Simulation summary

We ran hybrid DFT (HSE06) on a Rh interstitial in monoclinic HfO₂ (charge 0, spin 1/2, about C1 symmetry, nucleus: Hf with 7 O at 2.13 to 2.26 Å and 1 Rh at 2.46 Å, 2.46 Å from the atom with the most spin) (remark: hardly checked against measurements for such a metal; this charge is never the stable one; the isotropic part lacks core polarization) and found that its smallest-magnitude principal value of the ¹⁷⁷Hf hyperfine tensor is -15.3 MHz, its ¹⁷⁷Hf HFC principal value Aii (second largest in magnitude) is -15.5 MHz and its ¹⁷⁷Hf HFC principal value Aii (greatest in magnitude) is -18.7 MHz. We ran hybrid DFT (HSE06) on an Y–H defect pair (Y_{Zr}–Hᵢ) in ordered Hf₀.₅Zr₀.₅O₂ [Pc] (polar orthorhombic phase, Hf and Zr in alternate (001) planes, charge -1, spin 1/2, about C1 symmetry, nucleus: Hf with 7 O at 2.04 to 2.28 Å and 1 H at 2.40 Å, 3.38 Å from the atom with the most spin) (remark: hardly checked against measurements for such a metal; this charge is never the stable one; the isotropic part lacks core polarization) and found that its smallest-magnitude principal value of the ¹⁷⁷Hf hyperfine tensor is -7.48 MHz, its ¹⁷⁷Hf HFC principal value Aii (second largest in magnitude) is -9.61 MHz and its ¹⁷⁷Hf HFC principal value Aii (greatest in magnitude) is -10.6 MHz.